{"compound": "InRh₃ (100)", "space_group": "Pmmn", "system": "9.0-Å-thick slab", "method": "HSE06", "electronic density of states near the Fermi level (within about 0.2 eV) [states/eV per atom]": 0.568}
{"compound": "MoWTa₂C₄ (11-20)", "space_group": "P3m1", "system": "5.9-Å-thick slab", "method": "r2SCAN+SOC", "electronic density of states near the Fermi level (within about 0.2 eV) [states/eV per atom]": 0.572}